DFT results

formula	case	method	remark	¹⁷O QCC (C_Q) [MHz]	quadrupolar asymmetry parameter η$_Q$
amorphous InGaZnO4 (cooled at 3 K/ps)	O atom (neighbours Ga at 1.81 Å (which has 4 O), Zn at 2.01 Å (4 O), In at 2.13 Å (5 O); 2.88 Å from the defect) at an O vacancy (charge 0; the missing O was bonded to 1 In and 2 Ga; nearest metals Ga at 1.5 Å, Ga at 1.7 Å, In at 2.4 Å, In at 3.2 Å and Ga at 3.6 Å)	LAK on r2SCAN geometries	such values missed their lab check; a learned potential made the glass	4.81	0.09